{"formula": "MgCoB", "sg": "P4/nmm", "case": "neutral Mg vacancy, 24-atom cell", "xc": "HSE06", "density of states within about 0.4 eV of the Fermi level [states/eV per atom]": 0.221}
{"formula": "RhPt2Cu8", "sg": "C2/m", "xc": "MACE-MPA-0 (machine-learned potential)", "remark": "without LO-TO splitting", "top optical phonon [cm⁻¹]": 213}
{"formula": "Zr2Ir3PtSi4", "sg": "P-4m2", "case": "neutral platinum-on-iridium antisite (5-fold site), 30-site supercell, all Δμ = 0 relative to the elemental phases", "xc": "r2SCAN", "defect formation energy [eV]": -0.07}
{"formula": "Li4NpO5", "sg": "I4/m", "xc": "HISS", "net moment [μB per atom]": 0.10}
{"formula": "Sr2Au7Zn", "sg": "P-4m2", "case": "neutral Au vacancy (site 2 of 5), 30-atom cell", "xc": "r2SCAN", "mean outward shift of the defect site's first shell of neighbours [Å]": -0.033, "largest shift of a host atom [Å]": 0.110}
{"formula": "Ti4GaAlN2", "sg": "P-6m2", "xc": "PBEsol", "volume [Å³ per atom]": 12.8}
{"formula": "GeO", "sg": "Pmn21", "case": "sheet, 2 layers", "xc": "HISS", "calculated band gap [eV]": 3.11}
{"formula": "LaYPS", "sg": "R3m", "case": "(11-20) surface, 10.1 Å film", "xc": "HSE06", "density of states within about 0.2 eV of the Fermi level [states/eV per atom]": 0.327}
{"formula": "V2CdCl6", "sg": "C2/m", "case": "2D form, 1 ML", "xc": "r2SCAN", "remark": "not the ground state", "ionization potential [eV]": 5.37}
{"formula": "Nb2Co3Sn", "sg": "P63/mmc", "case": "(10-10)-oriented surface, thickness t = 4.3 Å", "xc": "LDA", "remark": "doubtful: it includes the strain energy of another functional's geometry", "surface energy [J/m²]": 3.27}
{"formula": "Rb2NbO3F", "case": "(100)-oriented film, thickness ≈ 10 Å, K substituted for the outermost Rb", "xc": "PBEsol", "mean distance to the nearest neighbour [Å]": 2.182, "height between the outermost atoms [Å]": 8.363, "distance from a replaced site to the nearest atom of the rest of the film [Å]": 2.635}
{"formula": "Ag4Al3", "sg": "Immm", "xc": "r²SCAN+SOC", "density of states within about 0.2 eV of the Fermi level [states/eV per atom]": 0.262}
{"formula": "Sc3Hf2NbN6", "sg": "C2/m", "xc": "r2SCAN", "density of states within about 0.4 eV of the Fermi level [states/eV per atom]": 0.293}
{"formula": "NiCu5", "sg": "P-3m1", "case": "(10-10)-oriented surface, thickness t = 6.5 Å", "xc": "HISS", "calculated band gap [eV]": 0.00}
{"formula": "KLuO2", "sg": "R-3m", "case": "(11-20)-oriented surface, thickness t = 10.1 Å", "xc": "MACE-MPA-0 (machine-learned potential)", "surface energy [J/m²]": 1.01}
{"formula": "VPtGa", "sg": "I4mm", "xc": "v2-sregTM", "density of states within about 0.2 eV of the Fermi level [states/eV per atom]": 0.812, "mean Fermi velocity [10⁵ m/s]": 2.328}
{"formula": "Hf12ZrAl3", "sg": "P4/mmm", "case": "neutral Al-on-Hf antisite (site 2 of 5), 32-atom cell, from the pure elements", "xc": "rMS-RPBEl", "remark": "doubtful: it includes the strain energy of another functional's geometry", "defect formation energy [eV]": -0.29}
{"formula": "Rh3Pt7", "sg": "C2/m", "xc": "HISS", "density of states within about 0.2 eV of the Fermi level [states/eV per atom]": 1.174}
{"formula": "RuWO5", "sg": "Amm2", "xc": "TM", "remark": "doubtful: it includes the strain energy of another functional's geometry", "energy of formation [eV per atom]": -1.51}
{"formula": "Sc4SbBi3", "sg": "P2/c", "xc": "PBEsol", "bulk modulus [GPa]": 66}
{"formula": "TaVO5", "sg": "P4/n", "case": "W substituting for Ta, 1 in 4", "xc": "WC", "remark": "doubtful", "net spin moment of the cell [μB]": 0.099, "largest spin moment on one atom [μB]": 0.022}
{"formula": "NbNi2Al3", "sg": "P4/mmm", "case": "(110) surface, 8.1 Å film", "xc": "PBEsol", "surface energy [J/m²]": 1.95}
{"formula": "Cs2AgVS4", "sg": "Fddd", "case": "(010)-oriented surface, thickness t = 7.0 Å", "xc": "HSE06", "ionization potential [eV]": 4.90}
{"formula": "In2GaAlS6", "sg": "C2/c", "xc": "r²SCAN+rVV10", "calculated band gap [eV]": 1.65}
{"formula": "InAl5PAs5", "sg": "P3m1", "case": "neutral indium vacancy, 48-site supercell, all Δμ = 0 relative to the elemental phases", "xc": "LDA", "remark": "doubtful: it includes the strain energy of another functional's geometry", "defect formation energy [eV]": 3.03}
{"formula": "Ca2IrSn8", "sg": "P4/mmm", "case": "yttrium dopant on a calcium site, 1/8 substitution", "xc": "PBEsol", "density of states within about 0.4 eV of the Fermi level [states/eV per atom]": 0.388}
{"formula": "Hf4NbZn5", "sg": "P4/mmm", "xc": "optB88-vdW", "remark": "doubtful", "density of states within about 0.2 eV of the Fermi level [states/eV per atom]": 0.534}
{"formula": "Ni4Cu3Al", "sg": "Pmm2", "case": "neutral copper vacancy (site 3 of 3), 32-atom supercell", "xc": "mBEEF", "density of states within about 0.4 eV of the Fermi level [states/eV per atom]": 0.765}
{"formula": "Co2PtPd", "sg": "P4/mmm", "case": "(110)-oriented surface, thickness t = 3.7 Å", "xc": "HSE06", "calculated band gap [eV]": 0.00}
{"formula": "U4Sb4Bi3As", "sg": "I-42m", "xc": "PET-OMat-S (machine-learned potential)", "bulk modulus [GPa]": 70}
{"formula": "GeSi11", "sg": "Fmm2", "case": "neutral silicon vacancy (site 8 of 8), 36-atom supercell", "xc": "HSE06", "calculated gap between filled and empty levels [eV]": 0.000}
{"formula": "Ba2SrCaP2O", "sg": "Immm", "xc": "TASK", "calculated band gap [eV]": 1.49}